First-principles data

Ga<sub>4</sub>Al<sub>2</sub>AsSb<sub>5</sub> (C2) by PET-OMAD-S (machine-learned potential) => B<sub>0</sub> 51 GPa